DFT results

(110)-oriented Pb₂CdSnTe₄ surface (space group P4mm), film thickness 15.8 Å; PBEsol; surface formation energy: 0.21 J/m²
La3Ga3Ge (space group Imm2), (010) surface, 11.1 Å film; HSE06 (remark: doubtful: it includes the strain energy of another functional's geometry); surface formation energy: 1.21 J/m²
(0001)-oriented Pd₃Te₂ surface (space group R32), film thickness 7.9 Å; r2SCAN; surface formation energy: 1.07 J/m²
(001)-oriented CaBi₂O₄ surface (space group C2/m), film thickness 12.2 Å; SevenNet-0 (machine-learned potential); surface formation energy: 0.19 J/m²
(001)-oriented UTcC₂ surface (space group Pnma), film thickness 5.5 Å; rVV10+SOC (remark: doubtful: it includes the strain energy of another functional's geometry); surface formation energy: 2.89 J/m²
Cd4HgS4Se (space group R3m), (11-20) surface, 8.3 Å film; PBEsol; surface formation energy: 0.36 J/m²
MgZr2In (space group I4/mmm), (100) surface, 8.7 Å film; HSE06 (remark: doubtful: it includes the strain energy of another functional's geometry); surface formation energy: 1.47 J/m²
(110)-oriented Ta₂NbAsP₂ surface (space group Amm2), film thickness 9.5 Å; HSE06 (remark: doubtful: it includes the strain energy of another functional's geometry); surface formation energy: 2.95 J/m²
TaNb4Mo5 (space group P4/mmm), (110) surface, 6.8 Å film; PBEsol; surface formation energy: 2.99 J/m²
(100)-oriented Rh₂In₂Sn surface (space group P4/mbm), film thickness 10.6 Å; PBEsol; surface formation energy: 1.38 J/m²
(10-10)-oriented TiNbGe surface (space group P-62m), film thickness 11.9 Å; WC (remark: doubtful: it includes the strain energy of another functional's geometry); surface formation energy: 2.45 J/m²
(100)-oriented Nb₅Fe surface (space group Cmmm), film thickness 9.1 Å; PBEsol; surface formation energy: 2.41 J/m²
(110)-oriented TiAu₂Al surface (space group P4/mmm), film thickness 4.3 Å; LDA (remark: doubtful: it includes the strain energy of another functional's geometry); surface formation energy: 1.40 J/m²
(010)-oriented V₃W₃Mo surface (space group P-1), film thickness 12.6 Å; LDA (remark: doubtful: it includes the strain energy of another functional's geometry); surface formation energy: 3.83 J/m²
(100)-oriented LaScP surface (space group I4/mmm), film thickness 6.3 Å; HISS+SOC (remark: doubtful: it includes the strain energy of another functional's geometry); surface formation energy: 1.01 J/m²
(010)-oriented PdNi₂P surface (space group Cmcm), film thickness 8.3 Å; PBEsol; surface formation energy: 1.85 J/m²
(101)-oriented NbIr surface (space group P4/mmm), film thickness 9.1 Å; HSE06 (remark: doubtful: it includes the strain energy of another functional's geometry); surface formation energy: 2.60 J/m²
(101)-oriented TiZn surface (space group P4/mmm), film thickness 4.5 Å; LDA (remark: doubtful: it includes the strain energy of another functional's geometry); surface formation energy: 2.00 J/m²
hafnium(IV) oxide (HfO₂) (space group P4₂/nmc), (101)-oriented surface, film thickness 5.8 Å; SevenNet-l3i5 (machine-learned potential); surface formation energy: 1.01 J/m²
(100)-oriented In₄AlPAs₄ surface (space group I-4m2), film thickness 8.4 Å; PBEsol; surface formation energy: 0.61 J/m²
(100)-oriented Pb₅SSe₃Te surface (space group I4mm), film thickness 4.3 Å; PET-OMat-S (machine-learned potential); surface formation energy: 0.16 J/m²
(010)-oriented Sr₂IrAuIn₄ surface (space group Amm2), film thickness 6.7 Å; PET-OMat-S (machine-learned potential); surface formation energy: 0.72 J/m²
WP2 (space group Cmc21), (100) surface, 9.5 Å film; r2SCAN+SOC (remark: doubtful: it includes the strain energy of another functional's geometry); surface formation energy: 2.53 J/m²
(010)-oriented SrCa₃Zn surface (space group Cm), film thickness 6.2 Å; MACE-MPA-0 (machine-learned potential); surface formation energy: 0.44 J/m²
(100)-oriented beta-molybdenum digermanide surface (space group I4/mmm), film thickness 9.9 Å; r2SCAN; surface formation energy: 2.09 J/m²
(100)-oriented Sr₂CuO₂ClBr surface (space group I4mm), film thickness 9.8 Å; vdW-DF3-opt2 (remark: doubtful: it includes the strain energy of another functional's geometry); surface formation energy: 1.03 J/m²
(100)-oriented Hf₂NiZnN surface (space group P4/nmm), film thickness 11.9 Å; r2SCAN+SOC (remark: doubtful: it includes the strain energy of another functional's geometry); surface formation energy: 1.74 J/m²
(110)-oriented RuRhAl₂ surface (space group Fm-3m), film thickness 8.4 Å; r2SCAN; surface formation energy: 2.44 J/m²
lithium metastannate (Li₂SnO₃) (space group Cmc2₁), (100)-oriented surface, film thickness 10.1 Å; optB88-vdW (remark: doubtful: it includes the strain energy of another functional's geometry); surface formation energy: 0.79 J/m²
cadmium metagermanate (CdGeO₃) (space group C2/c), (001)-oriented surface, film thickness 10.5 Å; MACE-MPA-0 (machine-learned potential); surface formation energy: 0.75 J/m²
(11-20)-oriented HgZn₄S₂Te₃ surface (space group R3m), film thickness 4.1 Å; PBEsol; surface formation energy: 0.17 J/m²
(110)-oriented HfTi₂C₂N surface (space group I4mm), film thickness 4.4 Å; SevenNet-l3i5 (machine-learned potential); surface formation energy: 1.45 J/m²